First-principles data

PBEsol ΔSCF on r2SCAN geometries run on 4H-SiC in P63mc, interstitial H next to interstitial O, 4H polytype, charge -1, atom: Si with 1 H at 1.51 Å, 1 O at 1.63 Å and 3 C at 1.87 to 1.91 Å, 1.5 Å from the defect (remark: such values missed their lab check; the frozen core may make Si's shifts 10 to 20% too large) finished: Si 2p BE shift referenced to the same crystallographic site in the pristine host = -0.87 eV, Si 2p core-level shift with respect to the site-averaged pristine bulk value = -0.85 eV
r2SCAN on r2SCAN+rVV10 geometries run on hydroxylated α-cristobalite SiO2(101) (single silanols, 4.9 OH/nm²), C atom (in C9H17N2Zr; bonded to H, 2 C and Zr; one of 5 alike) of the adsorbed product of the step O-H* + ZrCp(NMe2)3 → O-Zr(C5H5)(NMe2)2* + HNMe2, adsorption density 0.61 nm⁻² (remark: the product may have lower forms) finished: ground-state q_Bader(C) = -0.15 e, C Bader charge (core-hole state, incl. hole charge) = -1.29 e, adsorbate Bader electron gain in the core-hole state (overstates charge transfer) = 0.09, initial-state ΔBE(C 1s) range across like atoms (max − min) = 0.09 eV
DD-r2SCAN run on monoclinic HfO2 in P21/c, interstitial Ru, net spin 1 μB at charge +3 and 2 μB at charge +2 (remark: a lower electronic state was found; the spin is unsure; such values missed their lab check) finished: E(q = +3, Req of q = +2) − E(q = +3, Req of q = +3) = 1.32 eV, S (q = +3, from the q = +2 geometry) = 37, ħΩ (charge +3, +3/+2 configuration coordinate) = 31 meV, E(q = +2, Req of q = +3) − E(q = +2, Req of q = +2) = 2.27 eV, S (q = +2, from the q = +3 geometry) = 56, ħΩ (charge +2, +3/+2 configuration coordinate) = 38 meV
RPBE//rev-vdW-DF2 run on the reaction CH3CCH3* → CH3CCH2* + H* on Si-terminated C49-TiSi2(021) (axes a < c < b) (remark: not checked against measurements) finished: ΔrE for separately adsorbed species = -0.18 eV
ωB97M-V//PBE0-D3(BJ) run on the gas-phase reaction Al(hfac)(CH3)2 → Al(CF2C(O)CHC(CF3)O)(CH3) + CH3F, hfac: hexafluoroacetylacetonate (remark: not checked against measurements) finished: reaction enthalpy ΔrH at T = 298 K = 143.6 kJ/mol
ωB97M-V without VV10//ωB97X-D3(BJ) run on gaseous Ru(CO)4(CNMe), name: tetracarbonyl(methyl isocyanide)ruthenium finished: total dipole moment = 5.90 D
ωB97M-V//ωB97X-D3(BJ) run on electron-attachment-induced cleavage of vapor-phase RuHF3 into neutral RuF3 and the atomic hydrogen anion (remark: not checked against measurements; a ground state's spin is unsure) finished: reaction threshold energy from thermochemistry at 0 K = 1.55 eV
ωB97M-V//ωB97X-D3(BJ) run on gas-phase dissociation SnCl4(NMe3)⁺ (in loosely held pieces) → SnCl4 + NMe3⁺ (remark: not checked against measurements) finished: dissociation energy at 0 K = 0.33 eV
ωB97M-V//r2SCAN+rVV10 run on atomic F adsorbed on hydroxylated β-Ga2O3(010), with 5.8 terminal OH and 5.8 bridging OH per nm², coverage 0.73 per nm² (remark: not checked against measurements; a bond of the surface opens) finished: energy of adsorption, negative when adsorption is favorable = -1.81 eV, adsorption energy using one-half the total energy of free F2 as the zero = -0.99 eV
rev-vdW-DF2 run on H loss from cyclo[C(CH2CH3)CH2CH2CH2CH2]* to the surface, giving cyclo[C(CH2CH3)CH2CH2CH2CH]* + H*, on Ru(10-15) (remark: this method missed its lab check) finished: forward barrier Ea,fwd, referenced to the adsorbed reactant = 0.04 eV
r2SCAN + Boltzmann transport with a constant mean free path run on fcc yttrium dihydride, structure optimized with r2SCAN (remark: this method missed its lab check) finished: ordinary RH (295 K, B → 0) = 0.128 ×10⁻¹⁰ m³/C
PBE0-D3(BJ) run on gaseous Ag(thd), thd: 2,2,6,6-tetramethyl-3,5-heptanedionato finished: d_Ag-O (central atom-ligand bond) = 2.169 Å, intrinsic atomic orbital charge on the central Ag = 0.75 e, QTAIM atomic charge q(Ag) at the central atom = 0.70 e
r2SCAN ΔSCF on r2SCAN+rVV10 geometries run on clean AlN(10-10) surface, surface Al atom (bonded to 3 N, and to C of the adsorbate; level with the adsorbate-free surface's top heavy atom) beside intact adsorbed AlMe2Cl, adsorption density 1.08 nm⁻² (remark: its lab check passed, but had no case like this; at best metastable, as a reacted form is lower) finished: Al 2p3/2 BE shift from the substrate signal = 0.78 eV, initial-state contribution to the substrate-referenced aluminum 2p3/2 binding-energy shift = 0.65 eV, final-state (screening) contribution to the Al 2p3/2 binding energy shift from the substrate line = 0.13 eV
DFT-HSE06 run on V_O with added N near the a-Al2O3/a-InGaZnO4 interface, 1.2 Å into the a-Al2O3 from interface 1 (remark: one site in one model) finished: M_tot (spin) for charge state +4 = 1 μ_B, d_min of the N atom (bond to O, q = +4) = 1.13 Å, IAO partial charge on N (charge state +4) = 0.16 e, maximum on-site spin moment from Hirshfeld partitioning, on N, charge state +4 = 0.49 μ_B
DFT-r2SCAN run on O_i in a-In-Ga-O (In:Ga = 3:1), at a site where it rests at charge 0 as a peroxide ion, with O bonded to In at 2.18 Å, In at 2.20 Å, In at 2.37 Å, and O bonded to Ga at 2.14 Å, In at 2.19 Å (remark: a learned potential made the glass; not checked against measurements, and a related check on crystals missed; one site in one model) finished: transition level (0/2-) above Ev = 0.94 eV
B3LYP-D4/C-PCM run on the third intermediate in the aqueous cleavage of the Ta-O bond of TaO(OH)2-OTaO(OH)2 (a cluster model of Ta2O5) by H2O2 (keeping its O-O bond), 3 further explicit waters, etchant at 1 mol/L, a path on which the metal first binds the new group; at this point: with the bond whole and a new group other than water on the metal finished: internuclear distance of the scissile Ta–O bond to the leaving group = 1.974 Å